First-principles data

CFN [No. 107] by HSE06+D3 => softest optical mode frequency at q = 0 (negative if unstable) 120.0 cm-1
Ag3Cu7 [C2/m] by PET-MAD-S 1.6 (machine-learned potential) => softest optical mode frequency at q = 0 (negative if unstable) 67.94 cm-1